DFT results

LiGaSeS (#33) by HSE06 hybrid DFT → calculated E_gap 3.70 eV